{"formula": "a single Ru adatom on Cu(111) with Ag in a quarter of its top layer", "xc": "RPBE", "remark": "not checked against measurements; the added element's arrangement is assumed", "ΔE_hop, easy direction [eV]": 0.534, "Ea (exchange mechanism, adatom with surface atom) [eV]": 0.763}